In3GaAl4N2P6 (Cm)
functional: HSE06
calculated VBM–CBM gap: 0.00 eV

Ca2Pt2GaSn3 (010) surface (Cm), 6.6 Å film
functional: HSE06
calculated VBM–CBM gap: 0.00 eV